Calculated properties

crystal  system  method  remark  result
low-density a-InGaZnO4 model with ρ = 4.75 g·cm⁻³  O atom (bonded to 1 In, 1 Ga and 2 Zn; 3.30 Å from the defect) at an O vacancy (charge +2; the missing O was bonded to 1 In and 2 Ga; nearest metals In at 2.5 Å, Ga at 2.6 Å, Ga at 2.8 Å, Zn at 3.3 Å and Zn at 3.3 Å)  LAK on r2SCAN geometries  such values missed their lab check; a learned potential made the glass; the sign means little, as η is near 1  C_Q(¹⁷O) -2.28 MHz
amorphous SiO2 with 4.1 Si-CH3 per nm²  C atom (in C2H6Al; bonded to 3 H and Al; one of 2 alike) of reacted AlMe3 (split into C2H6Al (on O) and CH3 (on Si)), coverage 0.69 per nm²  r2SCAN ΔSCF on r2SCAN+rVV10 geometries  not checked against measurements; one small patch, and a learned potential made the glass; other products may be lower  C 1s CLS (reference: C bonded to 3 H and Al in TMAl gas) -0.49 eV; C 1s core-level shift in the initial-state approximation, referenced to C bonded to 3 H and Al in gaseous Al(CH3)3 0.19 eV; final-state (screening) part of the C 1s shift (relative to C bonded to 3 H and Al in gaseous AlMe3) -0.68 eV